Computed values

formula  symmetry  theory  result
cesium dititanate  C2/m, monoclinic  r2SCAN  DOS effective mass md* of the conduction band 6.6 m_0; effective density of states in the conduction band at 300 K 4.3e+20 cm⁻³; E_CB2 − E_CB1 0.92 eV; effective mass of holes 8.4 m_0; mh* (DOS) 17 m_0; Nv at 300 K 1.7e+21 cm⁻³
C18H9Cl2N3O3  P-1  r2SCAN+rVV10  DOS effective mass md* of the conduction band 14 m_0; effective density of states in the conduction band at 300 K 1.3e+21 cm⁻³; E_CB2 − E_CB1 0.00 eV; effective mass of holes 4.3 m_0; mh* (DOS) 4.4 m_0; Nv at 300 K 2.3e+20 cm⁻³
AgCaP  P4/nmm, tetragonal  r2SCAN  DOS effective mass md* of the conduction band 1.2 m_0; effective density of states in the conduction band at 300 K 3.4e+19 cm⁻³; E_CB2 − E_CB1 0.00 eV; effective mass of holes 0.30 m_0; mh* (DOS) 0.66 m_0; Nv at 300 K 1.3e+19 cm⁻³
Na3Ba2NpSe6  C2/m  r2SCAN+rVV10  DOS effective mass md* of the conduction band 4.3 m_0; effective density of states in the conduction band at 300 K 2.3e+20 cm⁻³; separation between the lowest conduction band and the next one of the same spin 0.00 eV; effective mass of holes 6.6 m_0; mh* (DOS) 6.4 m_0; Nv at 300 K 4e+20 cm⁻³
ZnTeO4  P2/c, monoclinic  r2SCAN  DOS effective mass md* of the conduction band 0.27 m_0; effective density of states in the conduction band at 300 K 3.6e+18 cm⁻³; E_CB2 − E_CB1 2.97 eV; effective mass of holes 2.4 m_0; mh* (DOS) 3.1 m_0; Nv at 300 K 1.4e+20 cm⁻³
C13H14FNO2S2Si  P-1, triclinic  r2SCAN+rVV10  DOS effective mass md* of the conduction band 11 m_0; effective density of states in the conduction band at 300 K 9.4e+20 cm⁻³; E_CB2 − E_CB1 0.07 eV; effective mass of holes 12 m_0; mh* (DOS) 8.9 m_0; Nv at 300 K 6.7e+20 cm⁻³
Pt2Li5H9  I4/mcm, tetragonal  r2SCAN  DOS effective mass md* of the conduction band 0.43 m_0; effective density of states in the conduction band at 300 K 7e+18 cm⁻³; E_CB2 − E_CB1 2.90 eV; effective mass of holes 1.5 m_0; mh* (DOS) 2.3 m_0; Nv at 300 K 8.7e+19 cm⁻³
RhCuKF6  Imma, orthorhombic  r2SCAN  DOS effective mass md* of the conduction band 10 m_0; effective density of states in the conduction band at 300 K 8e+20 cm⁻³; separation between the lowest conduction band and the next one of the same spin 0.54 eV; effective mass of holes 5.4 m_0; mh* (DOS) 5.7 m_0; Nv at 300 K 3.4e+20 cm⁻³